With GFN1-xTB (tight binding), we obtain for Sn3Si (space group P-4m2) an alloy formation energy referenced to the Fd-3m phases of silicon and tin of 85.25 meV per atom.
Calculations on the (100) Si3C2Ge surface (space group C2) (slab thickness = 15.2 Å) with PW91 (remark: doubtful: it includes the strain energy of another functional's geometry) yield a surface energy of 0.9 J m⁻².
Calculations on a sheet of alpha-SnS (space group Pnma) (3 layers) with r2SCAN meta-GGA yield an ionization potential (IP) of 4.5 eV. When SnS (Pnma) is measured, the ionisation energy is 4.71 eV (single crystal, 300 K, XPS).
With DFT-LDA, we obtain for N on the S site (N_S) in In2SeS (space group P63mc) (1 out of 8) a total spin magnetic moment of the cell of 0.969 μB and a largest local spin magnetic moment μ_spin of 0.430 μB.